Calculated properties

h-W₂N₃, phosphorus on the nitrogen site (3-fold site), 1 out of 24 by vdW-DF-C09 → density of states within about 0.4 eV of the Fermi level 0.363 states/eV per atom
Nb₂Mo₆CN₇ in P3m1 by DFT-HSE06 → density of states within about 0.4 eV of the Fermi level 0.252 states/eV per atom
ordered Hf₀.₅Ti₀.₅NbO₄ in Pmm2 by DFT-r2SCAN → density of states within about 0.4 eV of the Fermi level 0.272 states/eV per atom
HfWTi2O8 in C2/m by DFT-r2SCAN → density of states within about 0.4 eV of the Fermi level 0.299 states/eV per atom, spin polarisation near the Fermi level 74.33 %, largest spin moment on one atom 0.734 μB